Calculated properties

LDA run on NbIr₃ (Pm3̄m), substitutional Re impurity at the Nb site (Re_Nb), on 1 of 8 sublattice sites finished: density of states within about 0.4 eV of the Fermi energy = 0.483 states/eV per atom